Simulation summary

We ran ωB97M-V/SMD//B3LYP-D4 on Ge-Ge bond breaking by HF in aqueous germanium etching (cluster model GeH2(GeH3)-GeH3) (direct mechanism with no adduct intermediate, 3 additional explicit waters, etchant concentration 1 mol/L) (remark: this method missed its lab check; the change with temperature is unreliable; ωB97M-V's barriers for Ge and SiGe are far above those from measured etch rates) and found that its Δ‡G at 80 °C (greatest increase from the reactants or any preceding local minimum) is 168.8 kJ mol⁻¹ and its lg(k/s⁻¹) per bond from Eyring theory at 80 °C and c(etchant) = 1 mol/L is -12.1.
We ran ωB97M-V/SMD//B3LYP-D4 on SiH(SiH3)2-SiH3 + HF2⁻ + NH4⁺ (aqueous Si–Si cleavage, Si cluster model) (associative reaction path, 1 M etchant as a preformed complex, 3 added explicit waters) (remark: this method missed its lab check; the change with temperature is unreliable) and found that its Δ‡G at 80 °C (greatest increase from the reactants or any preceding local minimum) is 133.0 kJ mol⁻¹ and its per-bond log10 TST rate (rate in s⁻¹) for 1 M preassociated etchant at T = 80 °C is -6.8.
We ran ωB97M-V/SMD//B3LYP-D4 on the aqueous oxidation of the Si-H bond of SiH(SiH3)2-H (a cluster model of silicon) by H2O2 with HF (3 further explicit waters, etchant at 1 mol/L, its parts already together, one-step oxidation) (remark: this method missed its lab check; the change with temperature is unreliable; B3LYP-D4 and ωB97M-V disagree, so the saddle may be misplaced; probably too high, as this functional overestimates saddles with a long O-O bond) and found that its Δ‡G at 80 °C (greatest increase from the reactants or any preceding local minimum) is 174.5 kJ mol⁻¹ and its per-bond log10 TST rate (rate in s⁻¹) for 1 M preassociated etchant at T = 80 °C is -13.0.
We ran ωB97M-V/SMD//B3LYP-D4 on the aqueous cleavage of the B-O bond of [B(OH)F2-OSiH3]⁻ (a cluster model of borosilicate glass) by HF (dissociative route in 1 M etchant with 3 extra explicit solvent waters) (remark: this method missed its lab check; the change with temperature is unreliable; rough, as its top isn't a saddle) and found that its Δ‡G at 80 °C (greatest increase from the reactants or any preceding local minimum) is 81.9 kJ mol⁻¹ and its lg(k/s⁻¹) per bond from Eyring theory at 80 °C and c(etchant) = 1 mol/L is 0.8.
We ran ωB97M-V/SMD//B3LYP-D4 on the aqueous cleavage of the Si-O bond of Si(C3H7)(OH)2-OSiH3 (a cluster model of a low-k film or a silane's monolayer) by acid hydrolysis with H3O⁺ (with 3 extra explicit water molecules and 1 M etchant, via an associative route) (remark: this method missed its lab check; the change with temperature is unreliable; probably too high, as the hydronium must stay beside the bond) and found that its Δ‡G at 80 °C (greatest increase from the reactants or any preceding local minimum) is 100.7 kJ mol⁻¹, its lg(k/s⁻¹) per bond from Eyring theory at 80 °C and c(etchant) = 1 mol/L is -2.0, its Δ‡G at 160 °C (greatest increase from the reactants or any preceding local minimum) is 117.0 kJ mol⁻¹ and its lg(k/s⁻¹) per bond from Eyring theory at 160 °C and c(etchant) = 1 mol/L is -1.2.
When the reaction of HCl with GaF2(H2O)–OGa(OH)2(H2O) (model compound for Ga2O3) that cleaves the Ga–O linkage in aqueous solution (3 extra explicit H2O, [preassociated etchant] = 1 M, via initial coordination of the entering group to the metal) is calculated with ωB97M-V/SMD//B3LYP-D4 (remark: this method missed its lab check; the change with temperature is unreliable; the metal has fewer neighbors than in many solids, so may react far more easily than its film; the metal may hold too few waters; ωB97M-V's barriers on metals are below measured ones; forms with a further bridge, which can be much lower, were left out), the Δ‡G at 80 °C (greatest increase from the reactants or any preceding local minimum) is 43.9 kJ mol⁻¹ and the per-bond log10 TST rate (rate in s⁻¹) for 1 M preassociated etchant at T = 80 °C is 6.4.
We ran ωB97M-V/SMD//B3LYP-D4 on the aqueous oxidation of the Ge-Si bond of GeH-Si at a corner of a ten-atom cage cut from silicon and capped with H, as on a (111) face, with Si elsewhere (a cluster model of SiGe) by HO2⁻ (extra explicit H2O: 3, etchant: 1 mol/L, reaction type: multistep oxidation) (remark: this method missed its lab check; the change with temperature is unreliable; ωB97M-V's barriers for Ge and SiGe are far above those from measured etch rates) and found that its Δ‡G at 80 °C (greatest increase from the reactants or any preceding local minimum) is 53.2 kJ mol⁻¹ and its lg(k/s⁻¹) per bond from Eyring theory at 80 °C and c(etchant) = 1 mol/L is 5.0.
We ran ωB97M-V/SMD//B3LYP-D4 on the aqueous oxidation of the Ge-Ge bond of Ge(GeH3)(OH)2-GeH3 (a cluster model of germanium) by Cl2 (3 further explicit waters, etchant at 1 mol/L, one-step oxidation) (remark: this method missed its lab check; the change with temperature is unreliable; ωB97M-V's barriers for Ge and SiGe are far above those from measured etch rates) and found that its Δ‡G at 80 °C (greatest increase from the reactants or any preceding local minimum) is 97.5 kJ mol⁻¹ and its lg(k/s⁻¹) per bond from Eyring theory at 80 °C and c(etchant) = 1 mol/L is -1.5.
We ran ωB97M-V/SMD//B3LYP-D4 on the wet-etch step in which HF in water breaks the Si-C bond of the SiC or SiCO model cluster Si(OH)3-CH2SiH3 (no further explicit waters, etchant at 1 mol/L, associative path) (remark: this method missed its lab check; the change with temperature is unreliable) and found that its Δ‡G at 80 °C (greatest increase from the reactants or any preceding local minimum) is 163.4 kJ mol⁻¹ and its lg(k/s⁻¹) per bond from Eyring theory at 80 °C and c(etchant) = 1 mol/L is -11.3.
We ran ωB97M-V/SMD//B3LYP-D4 on aqueous Si–N bond cleavage in Si(NH2)3-NHSi(NH2)3 (Si3N4 cluster model) by H2O with the assistance of H3PO4 (with 3 extra explicit water molecules and 1 M etchant, via an associative route) (remark: this method missed its lab check; the change with temperature is unreliable; probably overstates the barrier, as another protonated group would leave first; ωB97M-V's Si-N barriers are far below those from measured etch rates) and found that its Gibbs free energy barrier at 80 °C (largest rise from the reactants or any preceding minimum, including off-path minima) is 41.0 kJ mol⁻¹, its lg(k/s⁻¹) per bond from Eyring theory at 80 °C and c(etchant) = 1 mol/L is 6.8, its Gibbs free energy barrier at 160 °C (largest rise from the reactants or any preceding minimum, including off-path minima) is 40.4 kJ mol⁻¹ and its lg(k/s⁻¹) per bond from Eyring theory at 160 °C and c(etchant) = 1 mol/L is 8.1.
We ran ωB97M-V/SMD//B3LYP-D4 on the aqueous cleavage of the Si-C bond of SiF-CH2 at a corner of the cage Si4(CH2)6, whose other corners bear H (a cluster model of SiC) by HF (with 3 extra explicit water molecules and 1 M etchant, via an associative route) (remark: this method missed its lab check; the change with temperature is unreliable) and found that its Δ‡G at 80 °C (greatest increase from the reactants or any preceding local minimum) is 184.8 kJ mol⁻¹ and its lg(k/s⁻¹) per bond from Eyring theory at 80 °C and c(etchant) = 1 mol/L is -14.5.
We ran ωB97M-V/SMD//B3LYP-D4 on the aqueous cleavage of the B-O bond of B(OH)2-OPO(OH)2 (a cluster model of borophosphosilicate glass) by HF (with 3 extra explicit water molecules and 1 M etchant, via an associative route) (remark: this method missed its lab check; the change with temperature is unreliable) and found that its Δ‡G at 80 °C (greatest increase from the reactants or any preceding local minimum) is 39.2 kJ mol⁻¹ and its lg(k/s⁻¹) per bond from Eyring theory at 80 °C and c(etchant) = 1 mol/L is 7.1.
When acid attack by H3O⁺ on the phosphosilicate glass (PSG) model cluster PO(OH)2-OPO(OH)2 in water with hydrolysis of the P–O bond (with 3 extra explicit water molecules and 1 M etchant, via an associative route) is calculated with ωB97M-V/SMD//B3LYP-D4 (remark: this method missed its lab check; the change with temperature is unreliable; probably too high, as the hydronium must stay beside the bond), the Δ‡G at 80 °C (greatest increase from the reactants or any preceding local minimum) is 87.1 kJ mol⁻¹, the lg(k/s⁻¹) per bond from Eyring theory at 80 °C and c(etchant) = 1 mol/L is 0.0, the Δ‡G at 160 °C (greatest increase from the reactants or any preceding local minimum) is 103.6 kJ mol⁻¹ and the lg(k/s⁻¹) per bond from Eyring theory at 160 °C and c(etchant) = 1 mol/L is 0.5.
When cleavage of the Si–O bond by the oxygen atom of NH2OH in a Si(OSiH3)2(OH)-OSiH3 cluster representing SiO2 in water (with 3 extra explicit water molecules and 1 M etchant, via an associative route) is calculated with ωB97M-V/SMD//B3LYP-D4 (remark: this method missed its lab check; the change with temperature is unreliable), the Δ‡G at 80 °C (greatest increase from the reactants or any preceding local minimum) is 100.9 kJ mol⁻¹ and the lg(k/s⁻¹) per bond from Eyring theory at 80 °C and c(etchant) = 1 mol/L is -2.1.
When the aqueous cleavage of the Si-N bond of Si(NHSiH3)3-NH2 (a cluster model of silicon nitride) by water (helped by NH4⁺) (with 3 extra explicit water molecules and 1 M etchant, via an associative route) is calculated with ωB97M-V/SMD//B3LYP-D4 (remark: this method missed its lab check; the change with temperature is unreliable; the vibrations don't confirm a saddle; ωB97M-V's Si-N barriers are far below those from measured etch rates), the Δ‡G at 80 °C (greatest increase from the reactants or any preceding local minimum) is 68.2 kJ mol⁻¹ and the lg(k/s⁻¹) per bond from Eyring theory at 80 °C and c(etchant) = 1 mol/L is 2.8.
We ran ωB97M-V/SMD//B3LYP-D4 on the aqueous oxidation of the Si-Si bond of Si(SiH3)(NH2)(OH)-SiH3 (a cluster model of silicon with nitrogen) by HO2⁻ (extra explicit H2O: 3, etchant: 1 mol/L, reaction type: multistep oxidation) (remark: this method missed its lab check; the change with temperature is unreliable) and found that its Δ‡G at 80 °C (greatest increase from the reactants or any preceding local minimum) is 31.2 kJ mol⁻¹ and its lg(k/s⁻¹) per bond from Eyring theory at 80 °C and c(etchant) = 1 mol/L is 8.3.
When the aqueous cleavage of the Si-P bond of SiH2(OH)-PH2 (a cluster model of phosphorus-doped silicon) by water (microsolvated by 3 additional waters, in pure water, associative channel) is calculated with ωB97M-V/SMD//B3LYP-D4 (remark: this method missed its lab check; the change with temperature is unreliable), the Δ‡G at 80 °C (greatest increase from the reactants or any preceding local minimum) is 107.2 kJ mol⁻¹, the log10 of the per-bond transition state theory rate in s⁻¹ at 80 °C in pure H2O is -3.0, the Δ‡G at 160 °C (greatest increase from the reactants or any preceding local minimum) is 119.1 kJ mol⁻¹ and the log10 of the per-bond transition state theory rate in s⁻¹ at 160 °C in pure H2O is -1.4.
We ran ωB97M-V/SMD//B3LYP-D4 on the aqueous-phase reaction of HF, aided by H3O⁺, with the silicon nitride model compound Si(NH2)2F-NH2 to break the Si–N bond (associative reaction path, 1 M etchant as a preformed complex, 3 added explicit waters) (remark: this method missed its lab check; the change with temperature is unreliable; a lower path may exist; ωB97M-V's Si-N barriers are far below those from measured etch rates) and found that its Δ‡G at 80 °C (greatest increase from the reactants or any preceding local minimum) is 50.9 kJ mol⁻¹ and its per-bond log10 TST rate (rate in s⁻¹) for 1 M preassociated etchant at T = 80 °C is 5.3.
When the aqueous oxidation of the Si-H bond of Si(SiH3)(CH3)(OH)-H (a cluster model of silicon with carbon) by H2O2 (extra explicit H2O: 3, etchant: 1 mol/L, reaction type: multistep oxidation) is calculated with ωB97M-V/SMD//B3LYP-D4 (remark: this method missed its lab check; the change with temperature is unreliable), the Δ‡G at 80 °C (greatest increase from the reactants or any preceding local minimum) is 132.4 kJ mol⁻¹ and the lg(k/s⁻¹) per bond from Eyring theory at 80 °C and c(etchant) = 1 mol/L is -6.7.
We ran ωB97M-V/SMD//B3LYP-D4 on the reaction of HF with SiH(GeH3)2–GeH3 (model compound for SiGe) that cleaves the Si–Ge linkage in aqueous solution (with 3 extra explicit water molecules and 1 M etchant, via an associative route) (remark: this method missed its lab check; the change with temperature is unreliable; ωB97M-V's barriers for Ge and SiGe are far above those from measured etch rates) and found that its Δ‡G at 80 °C (greatest increase from the reactants or any preceding local minimum) is 115.5 kJ mol⁻¹ and its lg(k/s⁻¹) per bond from Eyring theory at 80 °C and c(etchant) = 1 mol/L is -4.2.
When the cleavage of the Si–N bond in the silicon nitride model cluster Si(OH)3-N(SiH3)2 by aqueous HF2⁻ in the presence of NH4⁺ (associative reaction path, 1 M etchant as a preformed complex, 3 added explicit waters) is calculated with ωB97M-V/SMD//B3LYP-D4 (remark: this method missed its lab check; the change with temperature is unreliable; ωB97M-V's Si-N barriers are far below those from measured etch rates), the Δ‡G at 80 °C (greatest increase from the reactants or any preceding local minimum) is 73.6 kJ mol⁻¹ and the per-bond log10 TST rate (rate in s⁻¹) for 1 M preassociated etchant at T = 80 °C is 2.0.
We ran ωB97M-V/SMD//B3LYP-D4 on the reaction of HF with Si(OSiH3)F2–OSiH3 (model compound for SiO2) that cleaves the Si–O linkage in aqueous solution (with 3 extra explicit water molecules and 1 M etchant, via an associative route) (remark: this method missed its lab check; the change with temperature is unreliable) and found that its Δ‡G at 80 °C (greatest increase from the reactants or any preceding local minimum) is 51.7 kJ mol⁻¹ and its lg(k/s⁻¹) per bond from Eyring theory at 80 °C and c(etchant) = 1 mol/L is 5.2.
We ran ωB97M-V/SMD//B3LYP-D4 on Ga-As bond breaking by acid hydrolysis (H3O⁺, aqueous) in the GaCl2(H2O)-AsH2 cluster model of GaAs (3 additional explicit water molecules, 1 M etchant, hydrolysis) (remark: this method missed its lab check; the change with temperature is unreliable; the metal has fewer neighbors than in many solids, so may react far more easily than its film; the metal may hold too few waters; ωB97M-V's barriers on metals are below measured ones) and found that its Δ‡G at 80 °C (greatest increase from the reactants or any preceding local minimum) is 78.3 kJ mol⁻¹, its lg(k/s⁻¹) per bond from Eyring theory at 80 °C and c(etchant) = 1 mol/L is 1.3, its Δ‡G at 160 °C (greatest increase from the reactants or any preceding local minimum) is 95.0 kJ mol⁻¹ and its lg(k/s⁻¹) per bond from Eyring theory at 160 °C and c(etchant) = 1 mol/L is 1.5.
We ran ωB97M-V/SMD//B3LYP-D4 on the aqueous cleavage of the In-N bond of [In(OH)3-NH2]⁻ (a cluster model of InN in an alkali) by acid hydrolysis with H3O⁺ (3 additional explicit water molecules, 1 M etchant, hydrolysis) (remark: this method missed its lab check; the change with temperature is unreliable; the metal has fewer neighbors than in many solids, so may react far more easily than its film; the metal may hold too few waters; ωB97M-V's barriers on metals are below measured ones) and found that its Δ‡G at 80 °C (greatest increase from the reactants or any preceding local minimum) is 45.1 kJ mol⁻¹, its lg(k/s⁻¹) per bond from Eyring theory at 80 °C and c(etchant) = 1 mol/L is 6.2, its Δ‡G at 160 °C (greatest increase from the reactants or any preceding local minimum) is 45.3 kJ mol⁻¹ and its lg(k/s⁻¹) per bond from Eyring theory at 160 °C and c(etchant) = 1 mol/L is 7.5.
When the aqueous cleavage of the Si-H bond of SiH(SiH3)2-H (a cluster model of silicon) by two HF (associative reaction path, 1 M etchant as a preformed complex, 3 added explicit waters) is calculated with ωB97M-V/SMD//B3LYP-D4 (remark: this method missed its lab check; the change with temperature is unreliable), the Δ‡G at 80 °C (greatest increase from the reactants or any preceding local minimum) is 102.9 kJ mol⁻¹ and the per-bond log10 TST rate (rate in s⁻¹) for 1 M preassociated etchant at T = 80 °C is -2.4.
When OH⁻-induced splitting of Si(GeH3)3-GeH3 (SiGe model cluster) at its Si–Ge bond under aqueous conditions (with 3 extra explicit water molecules and 1 M etchant, via an associative route) is calculated with ωB97M-V/SMD//B3LYP-D4 (remark: this method missed its lab check; the change with temperature is unreliable; ωB97M-V's barriers for Ge and SiGe are far above those from measured etch rates), the Δ‡G at 80 °C (greatest increase from the reactants or any preceding local minimum) is 66.4 kJ mol⁻¹ and the lg(k/s⁻¹) per bond from Eyring theory at 80 °C and c(etchant) = 1 mol/L is 3.0.
When the aqueous cleavage of the Si-O bond of Si(CH3)3-OSiH3 (a cluster model of a low-k organosilicate) by H3PO4 (3 further explicit waters, etchant at 1 mol/L, direct path with no adduct) is calculated with ωB97M-V/SMD//B3LYP-D4 (remark: this method missed its lab check; the change with temperature is unreliable), the Δ‡G at 80 °C (greatest increase from the reactants or any preceding local minimum) is 115.3 kJ mol⁻¹, the lg(k/s⁻¹) per bond from Eyring theory at 80 °C and c(etchant) = 1 mol/L is -4.2, the Δ‡G at 160 °C (greatest increase from the reactants or any preceding local minimum) is 130.7 kJ mol⁻¹ and the lg(k/s⁻¹) per bond from Eyring theory at 160 °C and c(etchant) = 1 mol/L is -2.8.
We ran ωB97M-V/SMD//B3LYP-D4 on the H2PO4⁻-assisted reaction SiF3-OSiH3 + H2O (aq, Si-O cleavage, SiO2 cluster model) (with 3 extra explicit water molecules and 1 M etchant, via an associative route) (remark: this method missed its lab check; the change with temperature is unreliable) and found that its Gibbs free energy barrier at 80 °C (largest rise from the reactants or any preceding minimum, including off-path minima) is 50.9 kJ mol⁻¹, its lg(k/s⁻¹) per bond from Eyring theory at 80 °C and c(etchant) = 1 mol/L is 5.3, its Gibbs free energy barrier at 160 °C (largest rise from the reactants or any preceding minimum, including off-path minima) is 58.1 kJ mol⁻¹ and its lg(k/s⁻¹) per bond from Eyring theory at 160 °C and c(etchant) = 1 mol/L is 6.0.
When water-induced Si–F bond rupture facilitated by H3PO4 in Si(OSiH3)3–F (a cluster mimicking fluorinated SiO2) under aqueous conditions (with 3 extra explicit water molecules and 1 M etchant, via an associative route) is calculated with ωB97M-V/SMD//B3LYP-D4 (remark: this method missed its lab check; the change with temperature is unreliable), the Δ‡G at 80 °C (greatest increase from the reactants or any preceding local minimum) is 83.8 kJ mol⁻¹, the lg(k/s⁻¹) per bond from Eyring theory at 80 °C and c(etchant) = 1 mol/L is 0.5, the Δ‡G at 160 °C (greatest increase from the reactants or any preceding local minimum) is 101.8 kJ mol⁻¹ and the lg(k/s⁻¹) per bond from Eyring theory at 160 °C and c(etchant) = 1 mol/L is 0.7.
When the breaking of the Si-N bond by F⁻(aq) in silicon nitride modeled as the cluster Si(NHSiH3)(NH2)2-NH2 (with 3 extra explicit water molecules and 1 M etchant, via an associative route) is calculated with ωB97M-V/SMD//B3LYP-D4 (remark: this method missed its lab check; the change with temperature is unreliable; ωB97M-V's Si-N barriers are far below those from measured etch rates), the Δ‡G at 80 °C (greatest increase from the reactants or any preceding local minimum) is 82.0 kJ mol⁻¹ and the lg(k/s⁻¹) per bond from Eyring theory at 80 °C and c(etchant) = 1 mol/L is 0.7.
We ran ωB97M-V/SMD//B3LYP-D4 on aqueous Si–N bond cleavage in SiF3-N(SiH3)2 (Si3N4 cluster model) by H2O with the assistance of HF (with 3 extra explicit water molecules and 1 M etchant, via an associative route) (remark: this method missed its lab check; the change with temperature is unreliable; a structure keeps a stray imaginary mode; ωB97M-V's Si-N barriers are far below those from measured etch rates) and found that its Δ‡G at 80 °C (greatest increase from the reactants or any preceding local minimum) is 71.7 kJ mol⁻¹ and its lg(k/s⁻¹) per bond from Eyring theory at 80 °C and c(etchant) = 1 mol/L is 2.3.
When the acid-hydrolytic rupture of the Si–N linkage of Si(NH2)F2-N(SiH3)2 (a molecular model of silicon nitride) by H3O⁺ in aqueous media (with 3 extra explicit water molecules and 1 M etchant, via an associative route) is calculated with ωB97M-V/SMD//B3LYP-D4 (remark: this method missed its lab check; the change with temperature is unreliable; ωB97M-V's Si-N barriers are far below those from measured etch rates), the Δ‡G at 80 °C (greatest increase from the reactants or any preceding local minimum) is 46.7 kJ mol⁻¹, the lg(k/s⁻¹) per bond from Eyring theory at 80 °C and c(etchant) = 1 mol/L is 6.0, the Δ‡G at 160 °C (greatest increase from the reactants or any preceding local minimum) is 62.2 kJ mol⁻¹ and the lg(k/s⁻¹) per bond from Eyring theory at 160 °C and c(etchant) = 1 mol/L is 5.5.